Relaxed structures from a DFT study of H at the Σ5 (310)[001] symmetric tilt grain boundary in fcc Al

They can include metastable forms and reference structures, such as a clean host or a free molecule. Learned potentials proposed many of the starting structures, and made any amorphous part.

A periodic cell (Al176H), relaxed in r2SCAN with the first 24 atoms held:
177
Lattice="7.9893 6.3161 0 -7.9893 6.3161 0 0 0 28.652" pbc="T T T"
Al -0.998 0.87 0
Al -2.996 2.927 0
Al 0.999 2.927 0
Al -4.993 7.186 0
Al -0.999 7.186 0
Al 2.996 7.186 0
Al -2.996 9.243 0
Al 0.999 9.243 0
Al -2.996 5.407 1.286
Al 0.999 5.407 1.286
Al 4.993 5.407 1.286
Al 0.999 11.723 1.286
Al -0.998 3.461 1.794
Al 2.996 3.46 1.794
Al -0.999 9.777 1.794
Al 2.996 9.777 1.794
Al -0.998 3.461 26.858
Al 2.996 3.46 26.858
Al -0.999 9.777 26.858
Al 2.996 9.777 26.858
Al -2.996 5.407 27.366
Al 0.999 5.407 27.366
Al 4.993 5.407 27.366
Al 0.999 11.723 27.366
Al 1.001 1.571 2.377
Al -2.994 7.887 2.377
Al 1 7.887 2.378
Al 4.996 7.887 2.377
Al -4.992 6.025 3.039
Al -0.996 6.023 3.037
Al 2.998 6.023 3.038
Al 6.992 6.022 3.04
Al -2.989 4.094 3.719
Al 1.006 4.094 3.721
Al 4.999 4.093 3.722
Al 1.004 10.409 3.72
Al -0.992 2.212 4.295
Al -4.988 8.527 4.298
Al -0.994 8.525 4.297
Al 3.002 8.526 4.296
Al -6.981 6.637 4.944
Al -2.989 6.637 4.944
Al 1.006 6.637 4.945
Al 5.002 6.637 4.943
Al -4.983 4.744 5.572
Al -0.989 4.742 5.574
Al 3.006 4.742 5.575
Al -0.988 11.058 5.574
Al -2.986 2.842 6.208
Al 1.009 2.842 6.213
Al -2.987 9.156 6.214
Al 1.007 9.157 6.21
Al -0.984 0.942 6.833
Al -4.98 7.259 6.837
Al -0.986 7.258 6.838
Al 3.009 7.26 6.831
Al -2.984 5.367 7.477
Al 1.01 5.365 7.481
Al 5.007 5.364 7.476
Al 1.014 11.681 7.476
Al -0.981 3.469 8.104
Al 3.01 3.466 8.105
Al -0.984 9.782 8.101
Al 3.011 9.787 8.098
Al 1.014 1.565 8.741
Al -2.981 7.879 8.745
Al 1.011 7.884 8.736
Al 5.015 7.888 8.724
Al -4.977 5.99 9.372
Al -0.979 5.987 9.38
Al 3.016 5.989 9.359
Al 7.013 5.983 9.362
Al -2.972 4.109 10.006
Al 1.016 4.098 10.026
Al 5.012 4.094 10.02
Al 1.018 10.414 10.019
Al -0.974 2.213 10.59
Al -4.98 8.531 10.602
Al -0.981 8.531 10.596
Al 3.019 8.537 10.57
Al 5.035 6.603 11.234
Al -6.973 6.598 11.28
Al -2.973 6.6 11.289
Al 1.033 6.607 11.269
Al -4.974 4.742 11.941
Al 3.018 4.747 11.931
Al -0.979 11.041 11.935
Al -0.974 4.738 11.965
Al -2.976 2.847 12.467
Al 1.002 2.836 12.54
Al -2.982 9.169 12.533
Al 1.033 9.16 12.525
Al -0.993 0.873 13.033
Al -4.979 7.223 13.038
Al -0.979 7.227 13.035
Al 3.081 7.24 13.009
Al -1.07 3.3 14.325
Al 2.999 3.403 14.324
Al -2.978 5.44 14.335
H 1.911 6.672 14.315
Al -0.975 9.704 14.323
Al 3.042 9.701 14.323
Al 0.812 5.259 14.381
Al 4.999 5.446 14.366
Al 1.025 11.749 14.351
Al -0.994 0.882 15.622
Al -4.978 7.229 15.614
Al -0.994 7.235 15.621
Al 3.065 7.249 15.636
Al 0.995 2.837 16.118
Al -2.991 9.176 16.121
Al 1.023 9.166 16.128
Al -2.986 2.85 16.183
Al -4.982 4.746 16.709
Al -0.99 4.739 16.694
Al 3.005 4.751 16.716
Al -0.986 11.047 16.715
Al -6.979 6.602 17.37
Al -2.982 6.603 17.367
Al 1.021 6.607 17.376
Al 5.022 6.604 17.41
Al -4.987 8.537 18.048
Al -0.982 2.217 18.062
Al -0.99 8.536 18.054
Al 3.009 8.54 18.077
Al -2.981 4.112 18.647
Al 1.008 4.102 18.63
Al 5.003 4.099 18.633
Al 1.011 10.419 18.633
Al -4.985 5.992 19.28
Al -0.985 5.99 19.27
Al 3.008 5.991 19.288
Al 7.005 5.986 19.287
Al 1.01 1.567 19.912
Al -2.985 7.883 19.907
Al 1.008 7.884 19.913
Al 5.009 7.888 19.926
Al -0.988 3.471 20.549
Al 3.005 3.469 20.547
Al -0.99 9.785 20.551
Al 3.004 9.787 20.554
Al -2.986 5.369 21.175
Al 1.008 5.368 21.173
Al 5.004 5.367 21.175
Al 1.011 11.682 21.175
Al -0.991 0.944 21.819
Al -4.987 7.262 21.816
Al -0.993 7.26 21.815
Al 3.002 7.26 21.82
Al -2.99 2.844 22.444
Al 1.004 2.842 22.44
Al -2.99 9.158 22.439
Al 1.004 9.159 22.442
Al -4.989 4.745 23.08
Al -0.995 4.744 23.078
Al 3 4.744 23.078
Al -0.994 11.06 23.078
Al -6.984 6.638 23.709
Al -2.99 6.639 23.709
Al 1.005 6.639 23.709
Al 5 6.638 23.709
Al -0.995 2.21 24.357
Al -4.99 8.525 24.356
Al -0.996 8.525 24.357
Al 3 8.526 24.357
Al -2.991 4.092 24.933
Al 1.004 4.093 24.933
Al 4.999 4.092 24.932
Al 1.002 10.408 24.933
Al -4.991 6.024 25.614
Al -0.997 6.023 25.615
Al 2.998 6.025 25.615
Al 6.992 6.025 25.615
Al 1 1.57 26.276
Al -2.994 7.886 26.277
Al 1 7.886 26.276
Al 4.994 7.886 26.276

A periodic cell (Al176H), relaxed in r2SCAN with the first 24 atoms held:
177
Lattice="7.9893 6.3161 0 -7.9893 6.3161 0 0 0 28.652" pbc="T T T"
Al -0.998 0.87 0
Al -2.996 2.927 0
Al 0.999 2.927 0
Al -4.993 7.186 0
Al -0.999 7.186 0
Al 2.996 7.186 0
Al -2.996 9.243 0
Al 0.999 9.243 0
Al -2.996 5.407 1.286
Al 0.999 5.407 1.286
Al 4.993 5.407 1.286
Al 0.999 11.723 1.286
Al -0.998 3.461 1.794
Al 2.996 3.46 1.794
Al -0.999 9.777 1.794
Al 2.996 9.777 1.794
Al -0.998 3.461 26.858
Al 2.996 3.46 26.858
Al -0.999 9.777 26.858
Al 2.996 9.777 26.858
Al -2.996 5.407 27.366
Al 0.999 5.407 27.366
Al 4.993 5.407 27.366
Al 0.999 11.723 27.366
Al 0.999 1.569 2.378
Al -2.995 7.886 2.377
Al 0.999 7.886 2.378
Al 4.994 7.886 2.375
Al -4.994 6.021 3.04
Al -0.999 6.021 3.038
Al 2.995 6.021 3.038
Al 6.991 6.022 3.039
Al -2.993 4.09 3.721
Al 1.002 4.091 3.721
Al 4.996 4.09 3.722
Al 1.001 10.408 3.719
Al -0.997 2.208 4.297
Al -4.992 8.523 4.297
Al -0.997 8.522 4.296
Al 2.999 8.523 4.294
Al -6.986 6.633 4.945
Al -2.993 6.634 4.943
Al 1.001 6.632 4.944
Al 4.997 6.632 4.943
Al -4.987 4.738 5.574
Al -0.993 4.74 5.573
Al 3.001 4.737 5.574
Al -0.992 11.054 5.573
Al -2.991 2.837 6.211
Al 1.002 2.837 6.211
Al -2.994 9.152 6.213
Al 1.002 9.155 6.206
Al -0.991 0.937 6.832
Al -4.985 7.252 6.836
Al -0.993 7.253 6.834
Al 3.005 7.253 6.829
Al -2.99 5.36 7.479
Al 1.004 5.358 7.479
Al 5.003 5.357 7.475
Al 1.005 11.677 7.48
Al -0.99 3.461 8.103
Al 3.004 3.458 8.104
Al -0.989 9.777 8.103
Al 3.004 9.778 8.097
Al 1.005 1.558 8.739
Al -2.983 7.872 8.745
Al 1.011 7.882 8.721
Al 5.004 7.875 8.734
Al -4.984 5.98 9.371
Al -0.986 5.98 9.377
Al 3.015 5.981 9.354
Al 7.002 5.976 9.369
Al -2.997 4.083 10.009
Al 1.006 4.095 10.025
Al 5.006 4.092 10.015
Al 1.012 10.403 10.024
Al -0.996 2.192 10.588
Al -4.986 8.524 10.592
Al -0.986 8.518 10.597
Al 3.017 8.525 10.588
Al 1.029 6.622 11.224
Al -6.973 6.593 11.28
Al -2.981 6.595 11.277
Al 5.004 6.587 11.277
Al -4.976 4.729 11.945
Al -1.035 4.699 11.912
Al 3.004 4.733 11.927
Al -0.979 11.043 11.934
Al -2.995 2.811 12.525
Al 1.007 2.83 12.516
Al 1.015 9.143 12.528
Al -2.994 9.183 12.521
H 0.213 5.87 12.858
Al -0.987 0.883 13.037
Al -4.972 7.216 13.037
Al 3.001 7.19 13.047
Al -1.035 7.253 13.04
Al -0.97 3.378 14.318
Al 3.005 3.391 14.323
Al -2.956 5.44 14.323
Al -0.982 9.719 14.325
Al 3.017 9.703 14.324
Al 5.017 5.45 14.391
Al 1.024 11.758 14.362
Al 1.059 5.415 14.67
Al -0.969 0.92 15.617
Al -4.967 7.232 15.614
Al -0.989 7.245 15.623
Al 3.036 7.249 15.629
Al -2.971 2.869 16.124
Al -2.984 9.177 16.129
Al 1.014 9.174 16.13
Al 1.018 2.844 16.152
Al -4.976 4.747 16.709
Al -0.984 4.748 16.715
Al 3.03 4.747 16.729
Al -0.981 11.066 16.71
Al -6.97 6.605 17.374
Al -2.977 6.609 17.368
Al 1.02 6.618 17.388
Al 5.02 6.616 17.375
Al -0.984 2.227 18.059
Al -4.975 8.539 18.058
Al -0.983 8.542 18.058
Al 3.011 8.542 18.06
Al -2.982 4.109 18.635
Al 1.017 4.108 18.643
Al 5.017 4.108 18.639
Al 1.015 10.424 18.633
Al -4.978 5.994 19.279
Al -0.983 5.995 19.278
Al 3.013 5.994 19.282
Al 7.008 5.994 19.28
Al 1.015 1.571 19.913
Al -2.979 7.886 19.909
Al 1.015 7.892 19.917
Al 5.007 7.888 19.912
Al -0.986 3.474 20.551
Al 3.011 3.473 20.551
Al -0.985 9.791 20.551
Al 3.009 9.791 20.552
Al -2.984 5.372 21.172
Al 1.012 5.373 21.174
Al 5.006 5.372 21.174
Al 1.012 11.688 21.173
Al -0.991 0.949 21.817
Al -4.985 7.264 21.818
Al -0.991 7.264 21.818
Al 3.005 7.265 21.819
Al -2.988 2.846 22.442
Al 1.007 2.846 22.442
Al -2.988 9.161 22.442
Al 1.008 9.162 22.443
Al -4.986 4.746 23.077
Al -0.993 4.747 23.078
Al 3.003 4.747 23.079
Al -0.992 11.063 23.078
Al -6.984 6.641 23.707
Al -2.989 6.641 23.709
Al 1.006 6.641 23.71
Al 5 6.641 23.709
Al -0.994 2.211 24.357
Al -4.988 8.527 24.357
Al -0.994 8.527 24.357
Al 3.001 8.527 24.357
Al -2.991 4.094 24.933
Al 1.004 4.095 24.932
Al 4.998 4.094 24.932
Al 1.005 10.41 24.932
Al -4.99 6.025 25.614
Al -0.997 6.025 25.615
Al 2.998 6.026 25.615
Al 6.993 6.025 25.614
Al 1.001 1.57 26.275
Al -2.994 7.886 26.276
Al 1.001 7.886 26.276
Al 4.995 7.887 26.276

A periodic cell (Al176H), relaxed in r2SCAN with the first 24 atoms held:
177
Lattice="7.9893 6.3161 0 -7.9893 6.3161 0 0 0 28.652" pbc="T T T"
Al -0.998 0.87 0
Al -2.996 2.927 0
Al 0.999 2.927 0
Al -4.993 7.186 0
Al -0.999 7.186 0
Al 2.996 7.186 0
Al -2.996 9.243 0
Al 0.999 9.243 0
Al -2.996 5.407 1.286
Al 0.999 5.407 1.286
Al 4.993 5.407 1.286
Al 0.999 11.723 1.286
Al -0.998 3.461 1.794
Al 2.996 3.46 1.794
Al -0.999 9.777 1.794
Al 2.996 9.777 1.794
Al -0.998 3.461 26.858
Al 2.996 3.46 26.858
Al -0.999 9.777 26.858
Al 2.996 9.777 26.858
Al -2.996 5.407 27.366
Al 0.999 5.407 27.366
Al 4.993 5.407 27.366
Al 0.999 11.723 27.366
Al 1.002 1.573 2.376
Al -2.992 7.888 2.378
Al 1.002 7.889 2.375
Al 4.996 7.888 2.376
Al -4.991 6.027 3.037
Al -0.995 6.027 3.036
Al 2.999 6.027 3.037
Al 6.994 6.026 3.037
Al -2.988 4.098 3.719
Al 1.008 4.097 3.719
Al 5.002 4.099 3.72
Al 1.007 10.412 3.72
Al -0.989 2.215 4.294
Al -4.984 8.532 4.295
Al -0.99 8.529 4.296
Al 3.005 8.53 4.295
Al -6.979 6.643 4.941
Al -2.984 6.643 4.944
Al 1.009 6.643 4.941
Al 5.003 6.643 4.941
Al -4.978 4.748 5.571
Al 3.009 4.75 5.573
Al -0.983 4.751 5.572
Al -0.984 11.066 5.572
Al -2.981 2.85 6.206
Al 1.014 2.85 6.208
Al -2.981 9.164 6.209
Al 1.013 9.163 6.21
Al -0.979 0.952 6.83
Al -4.974 7.269 6.831
Al -0.979 7.267 6.834
Al 3.014 7.266 6.831
Al -2.976 5.374 7.475
Al 1.017 5.377 7.476
Al 5.012 5.377 7.475
Al 1.018 11.691 7.472
Al -0.974 3.481 8.096
Al 3.019 3.478 8.099
Al -0.973 9.794 8.099
Al 3.019 9.792 8.097
Al 1.022 1.579 8.73
Al -2.971 7.893 8.738
Al 1.022 7.891 8.741
Al 5.017 7.899 8.727
Al -4.963 5.995 9.36
Al -0.974 5.999 9.372
Al 3.023 6.002 9.369
Al 7.019 6.001 9.36
Al -2.97 4.112 10.017
Al 1.024 4.114 10.011
Al 5.027 4.114 10.005
Al 1.035 10.421 10.008
Al -0.966 2.239 10.583
Al -4.965 8.542 10.587
Al -0.97 8.545 10.592
Al 3.022 8.541 10.593
Al -6.944 6.612 11.245
Al -2.969 6.61 11.276
Al 1.027 6.618 11.285
Al 5.04 6.636 11.254
Al -4.965 4.745 11.936
Al -0.969 4.752 11.945
Al 3.028 4.753 11.92
Al -0.941 11.068 11.917
Al -2.962 2.857 12.521
Al 1.047 2.876 12.521
Al -2.974 9.171 12.495
Al 1.018 9.183 12.533
Al -0.891 0.951 13.005
Al -4.98 7.217 13.032
Al -0.977 7.241 13.035
Al 3.015 7.245 13.034
Al 5.129 5.533 13.922
Al -0.979 3.383 14.329
Al 3.062 3.383 14.326
Al -2.972 5.445 14.331
Al 1.009 5.425 14.286
Al -1.015 9.701 14.334
Al 3.023 9.709 14.325
Al 1.009 11.739 14.378
H 3.981 4.799 15.113
Al -1.04 0.873 15.59
Al -4.974 7.215 15.612
Al -0.956 7.19 15.615
Al 2.997 7.226 15.626
Al -2.989 2.848 16.134
Al 1.022 2.843 16.108
Al 1.006 9.157 16.124
Al -2.959 9.071 16.186
Al -4.992 4.737 16.713
Al -0.981 4.724 16.717
Al -1.011 11.041 16.717
Al 2.963 4.734 16.776
Al -6.996 6.598 17.35
Al -2.983 6.571 17.378
Al 1.002 6.601 17.401
Al 4.986 6.606 17.402
Al -0.989 2.201 18.045
Al -4.996 8.516 18.063
Al -0.982 8.516 18.07
Al 2.994 8.534 18.064
Al -2.989 4.087 18.638
Al 0.993 4.088 18.649
Al 4.994 4.091 18.633
Al 0.999 10.414 18.63
Al -4.994 5.977 19.279
Al -0.997 5.977 19.292
Al 2.993 5.983 19.308
Al 6.994 5.977 19.283
Al 1.001 1.553 19.913
Al -2.991 7.871 19.915
Al 1.004 7.878 19.927
Al 5 7.874 19.918
Al -0.999 3.455 20.551
Al 2.999 3.455 20.555
Al -0.998 9.776 20.552
Al 2.998 9.778 20.553
Al -2.994 5.358 21.176
Al 1.001 5.354 21.181
Al 4.997 5.357 21.179
Al 1.001 11.674 21.174
Al -0.999 0.935 21.819
Al -4.994 7.25 21.821
Al -0.999 7.251 21.822
Al 2.996 7.255 21.826
Al -2.996 2.836 22.445
Al 0.998 2.833 22.444
Al -2.997 9.152 22.443
Al 0.998 9.153 22.446
Al -4.995 4.737 23.081
Al -1 4.738 23.081
Al 2.994 4.736 23.082
Al -1 11.054 23.082
Al -6.989 6.632 23.711
Al -2.995 6.633 23.713
Al 0.999 6.633 23.711
Al 4.996 6.633 23.712
Al -1 2.203 24.359
Al -4.994 8.521 24.358
Al -1 8.52 24.36
Al 2.994 8.521 24.361
Al -2.996 4.088 24.934
Al 0.999 4.088 24.934
Al 4.995 4.087 24.934
Al 0.998 10.405 24.935
Al -4.993 6.021 25.616
Al -0.999 6.022 25.616
Al 2.997 6.021 25.615
Al 6.99 6.022 25.617
Al 0.998 1.569 26.277
Al -2.997 7.884 26.279
Al 0.996 7.884 26.278
Al 4.994 7.884 26.279

A periodic cell (Al176H), relaxed in r2SCAN with the first 24 atoms held:
177
Lattice="7.9893 6.3161 0 -7.9893 6.3161 0 0 0 28.652" pbc="T T T"
Al -0.998 0.87 0
Al -2.996 2.927 0
Al 0.999 2.927 0
Al -4.993 7.186 0
Al -0.999 7.186 0
Al 2.996 7.186 0
Al -2.996 9.243 0
Al 0.999 9.243 0
Al -2.996 5.407 1.286
Al 0.999 5.407 1.286
Al 4.993 5.407 1.286
Al 0.999 11.723 1.286
Al -0.998 3.461 1.794
Al 2.996 3.46 1.794
Al -0.999 9.777 1.794
Al 2.996 9.777 1.794
Al -0.998 3.461 26.858
Al 2.996 3.46 26.858
Al -0.999 9.777 26.858
Al 2.996 9.777 26.858
Al -2.996 5.407 27.366
Al 0.999 5.407 27.366
Al 4.993 5.407 27.366
Al 0.999 11.723 27.366
Al 1.004 1.571 2.376
Al -2.99 7.887 2.375
Al 1.001 7.886 2.377
Al 4.997 7.887 2.376
Al -4.99 6.023 3.037
Al -0.995 6.022 3.038
Al 2.998 6.021 3.038
Al 6.994 6.023 3.037
Al -2.987 4.093 3.722
Al 1.006 4.092 3.72
Al 5 4.092 3.72
Al 1.007 10.409 3.72
Al -0.99 2.209 4.296
Al -4.985 8.526 4.297
Al -0.99 8.524 4.296
Al 3.005 8.525 4.295
Al -6.979 6.635 4.942
Al -2.985 6.636 4.943
Al 1.01 6.632 4.946
Al 5.003 6.637 4.94
Al -4.98 4.741 5.574
Al -0.985 4.74 5.574
Al 3.009 4.74 5.574
Al -0.985 11.058 5.57
Al -2.98 2.839 6.212
Al 1.013 2.841 6.211
Al -2.982 9.156 6.21
Al 1.013 9.153 6.209
Al -0.979 0.942 6.834
Al -4.974 7.258 6.835
Al -0.981 7.255 6.835
Al 3.014 7.257 6.833
Al -2.978 5.361 7.477
Al 1.014 5.361 7.48
Al 5.009 5.367 7.469
Al 1.017 11.681 7.475
Al -0.977 3.464 8.105
Al 3.015 3.463 8.102
Al -0.972 9.783 8.09
Al 3.019 9.778 8.101
Al 1.021 1.566 8.738
Al -2.971 7.879 8.736
Al 1.024 7.877 8.736
Al 5.016 7.882 8.739
Al -4.969 5.982 9.364
Al -0.973 5.983 9.372
Al 3.019 5.985 9.368
Al 7.018 5.992 9.361
Al -2.97 4.094 10.021
Al 1.032 4.09 10.033
Al 5.028 4.112 9.981
Al 1.026 10.408 10.007
Al -0.973 2.212 10.6
Al -4.959 8.52 10.602
Al -0.962 8.527 10.577
Al 3.022 8.523 10.592
Al -6.967 6.594 11.263
Al -2.97 6.593 11.271
Al 1.025 6.6 11.278
Al 5.023 6.6 11.281
Al -4.973 4.72 11.927
Al -0.965 4.732 11.946
Al 3.027 4.738 11.938
Al -0.954 11.059 11.928
Al -2.931 9.2 12.436
Al -2.967 2.844 12.526
Al 1.049 2.831 12.537
Al 1.019 9.157 12.522
Al -0.961 0.898 13.035
Al -4.988 7.173 13.045
Al -0.974 7.215 13.032
Al 3.014 7.217 13.035
H -3.772 8.476 13.804
Al -0.97 3.381 14.324
Al 2.997 3.444 14.343
Al 5.014 5.451 14.284
Al -0.987 9.706 14.323
Al 3.017 9.702 14.322
Al 0.996 11.736 14.345
Al -2.98 5.436 14.396
Al 0.98 5.473 14.414
Al -0.987 0.906 15.614
Al -5.027 7.217 15.638
Al -1.004 7.245 15.615
Al 3.02 7.224 15.614
Al -2.983 2.853 16.129
Al 1.007 2.859 16.138
Al 1.008 9.169 16.125
Al -2.992 9.186 16.171
Al -4.992 4.738 16.714
Al -0.997 4.751 16.704
Al 2.996 4.752 16.732
Al -0.985 11.062 16.715
Al -6.992 6.607 17.39
Al -2.997 6.609 17.368
Al 1.003 6.614 17.366
Al 5.004 6.606 17.371
Al -0.994 2.225 18.054
Al -4.994 8.538 18.069
Al -0.991 8.538 18.06
Al 3.001 8.536 18.054
Al -2.991 4.106 18.632
Al 0.999 4.11 18.638
Al 5 4.112 18.645
Al 1.004 10.422 18.633
Al -4.99 5.99 19.284
Al -0.996 5.993 19.274
Al 2.999 5.996 19.282
Al 6.992 5.994 19.286
Al 1.002 1.573 19.917
Al -2.99 7.884 19.913
Al 1.005 7.886 19.912
Al 4.998 7.887 19.911
Al -0.996 3.473 20.547
Al 2.998 3.475 20.552
Al -0.996 9.788 20.551
Al 3.001 9.788 20.55
Al -2.991 5.37 21.172
Al 1.002 5.372 21.171
Al 4.997 5.372 21.176
Al 1.002 11.686 21.174
Al -0.999 0.949 21.82
Al -4.992 7.264 21.821
Al -0.998 7.262 21.818
Al 2.997 7.264 21.818
Al -2.995 2.845 22.441
Al 0.999 2.845 22.442
Al -2.996 9.161 22.442
Al 1 9.161 22.441
Al -4.993 4.747 23.078
Al -0.999 4.747 23.077
Al 2.995 4.746 23.079
Al -1 11.062 23.079
Al -6.989 6.64 23.709
Al -2.994 6.641 23.708
Al 0.999 6.64 23.709
Al 4.994 6.641 23.711
Al -0.999 2.21 24.357
Al -4.994 8.527 24.357
Al -0.999 8.526 24.356
Al 2.996 8.526 24.356
Al -2.995 4.094 24.932
Al 1 4.093 24.932
Al 4.996 4.094 24.932
Al 0.999 10.409 24.932
Al -4.993 6.026 25.616
Al -0.998 6.025 25.615
Al 2.996 6.025 25.616
Al 6.991 6.025 25.615
Al 0.998 1.57 26.276
Al -2.995 7.887 26.276
Al 0.997 7.886 26.276
Al 4.993 7.886 26.276

A periodic cell (Al176H), relaxed in r2SCAN with the first 24 atoms held:
177
Lattice="7.9893 6.3161 0 -7.9893 6.3161 0 0 0 28.652" pbc="T T T"
Al -0.998 0.87 0
Al -2.996 2.927 0
Al 0.999 2.927 0
Al -4.993 7.186 0
Al -0.999 7.186 0
Al 2.996 7.186 0
Al -2.996 9.243 0
Al 0.999 9.243 0
Al -2.996 5.407 1.286
Al 0.999 5.407 1.286
Al 4.993 5.407 1.286
Al 0.999 11.723 1.286
Al -0.998 3.461 1.794
Al 2.996 3.46 1.794
Al -0.999 9.777 1.794
Al 2.996 9.777 1.794
Al -0.998 3.461 26.858
Al 2.996 3.46 26.858
Al -0.999 9.777 26.858
Al 2.996 9.777 26.858
Al -2.996 5.407 27.366
Al 0.999 5.407 27.366
Al 4.993 5.407 27.366
Al 0.999 11.723 27.366
Al 1 1.57 2.377
Al -2.996 7.886 2.377
Al 1 7.887 2.378
Al 4.996 7.887 2.378
Al -4.992 6.022 3.039
Al -0.999 6.022 3.039
Al 2.997 6.023 3.039
Al 6.991 6.023 3.039
Al -2.991 4.094 3.723
Al 1.002 4.093 3.723
Al 4.998 4.093 3.722
Al 1.003 10.409 3.722
Al -0.995 2.21 4.298
Al -4.989 8.525 4.297
Al -0.994 8.525 4.298
Al 3 8.527 4.298
Al -6.985 6.637 4.946
Al -2.99 6.635 4.947
Al 1.003 6.637 4.944
Al 5 6.636 4.947
Al -4.985 4.742 5.577
Al -0.991 4.741 5.577
Al 3.003 4.742 5.575
Al -0.991 11.058 5.577
Al -2.989 2.842 6.215
Al 1.005 2.841 6.214
Al -2.988 9.156 6.214
Al 1.007 9.158 6.214
Al -0.986 0.941 6.836
Al -4.982 7.258 6.838
Al -0.986 7.258 6.837
Al 3.007 7.259 6.837
Al -2.985 5.365 7.482
Al 1.008 5.367 7.477
Al 5.005 5.366 7.482
Al 1.009 11.68 7.482
Al -0.987 3.466 8.103
Al 3.012 3.466 8.101
Al -0.988 9.782 8.107
Al 3.012 9.784 8.107
Al 1.013 1.563 8.747
Al -2.979 7.882 8.74
Al 1.011 7.883 8.74
Al 5.004 7.883 8.741
Al -4.976 5.987 9.373
Al -0.982 5.988 9.374
Al 3.012 5.989 9.371
Al 7.005 5.986 9.372
Al -2.973 4.101 10.026
Al 1.016 4.107 10
Al 5.007 4.101 10.025
Al 1.017 10.412 10.021
Al -0.992 2.211 10.591
Al -4.965 8.527 10.59
Al -0.984 8.531 10.597
Al 3.015 8.53 10.6
Al -6.97 6.592 11.289
Al -2.969 6.603 11.277
Al 1.019 6.609 11.284
Al 5.006 6.601 11.277
Al -4.973 4.735 11.943
Al -0.98 11.049 11.938
Al -0.966 4.738 11.957
Al 3.001 4.736 11.958
Al 1.02 2.824 12.44
Al -2.967 2.859 12.536
Al -2.982 9.175 12.536
Al 1.02 9.168 12.522
Al -1.007 0.882 13.036
Al -4.95 7.205 13.036
Al -0.986 7.232 13.036
Al 3.024 7.23 13.038
H 0.966 2.714 14.338
Al -0.925 3.379 14.324
Al 2.97 3.38 14.324
Al -2.964 5.415 14.342
Al 4.995 5.405 14.348
Al -0.969 9.708 14.323
Al 3.014 9.704 14.324
Al 1.022 5.561 14.355
Al 1.022 11.768 14.355
Al -1.011 0.891 15.617
Al -4.945 7.213 15.614
Al -0.988 7.242 15.616
Al 3.027 7.241 15.617
Al -2.97 2.867 16.117
Al -2.986 9.182 16.115
Al 1.016 9.175 16.13
Al 1.015 2.835 16.216
Al -4.973 4.741 16.706
Al -0.969 4.745 16.691
Al 2.998 4.743 16.692
Al -0.985 11.055 16.71
Al -6.973 6.597 17.358
Al -2.973 6.607 17.373
Al 1.016 6.615 17.366
Al 5.004 6.606 17.374
Al -0.995 2.22 18.058
Al -4.967 8.535 18.059
Al -0.986 8.539 18.051
Al 3.012 8.54 18.05
Al -2.975 4.108 18.625
Al 5.004 4.107 18.626
Al 1.014 10.42 18.63
Al 1.014 4.116 18.653
Al -4.978 5.991 19.275
Al -0.985 5.992 19.276
Al 3.009 5.993 19.279
Al 7.003 5.99 19.276
Al 1.013 1.567 19.903
Al -2.978 7.886 19.91
Al 1.012 7.888 19.91
Al 5.004 7.887 19.91
Al -0.989 3.471 20.549
Al 3.01 3.471 20.55
Al -0.989 9.788 20.545
Al 3.01 9.789 20.544
Al -2.985 5.371 21.168
Al 1.009 5.372 21.174
Al 5.005 5.37 21.168
Al 1.01 11.685 21.168
Al -0.99 0.946 21.814
Al -4.987 7.263 21.815
Al -0.991 7.262 21.814
Al 3.003 7.263 21.815
Al -2.99 2.845 22.437
Al 1.005 2.844 22.438
Al -2.989 9.159 22.438
Al 1.006 9.161 22.438
Al -4.988 4.745 23.076
Al -0.994 4.745 23.075
Al 3 4.746 23.076
Al -0.994 11.061 23.074
Al -6.984 6.64 23.706
Al -2.99 6.639 23.705
Al 1.004 6.641 23.708
Al 4.999 6.639 23.705
Al -0.995 2.209 24.354
Al -4.99 8.525 24.355
Al -0.995 8.525 24.355
Al 2.999 8.526 24.355
Al -2.991 4.093 24.93
Al 1.004 4.093 24.93
Al 4.997 4.093 24.931
Al 1.004 10.41 24.93
Al -4.99 6.024 25.614
Al -0.997 6.024 25.614
Al 2.998 6.024 25.614
Al 6.993 6.025 25.613
Al 1 1.57 26.275
Al -2.995 7.886 26.275
Al 1 7.885 26.275
Al 4.994 7.886 26.274
